{"formula": "InGaZnO4 (amorphous, surface OH: 6.9 nm⁻²)", "case": "band of the O-H stretch of OH bonded to Ga (one mode per cell) at the reacting site before the step O-H* + MoO2Cl2 → O-MoO2Cl* + HCl, 1.2 nm² per periodic cell", "xc": "rev-vdW-DF2", "remark": "such values missed their lab check in r2SCAN+rVV10; one small patch, and a learned potential made the glass", "harmonic frequency [cm-1]": 3670}
{"formula": "complex of RhF5 with GeH3F produced in the gas-phase abstraction reaction between RhF6 and GeH3", "case": "triplet state", "xc": "ωB97M-V//ωB97X-D3(BJ)", "remark": "not checked against measurements", "298 K enthalpy referenced to the isolated reactants [kJ mol⁻¹]": -501.5}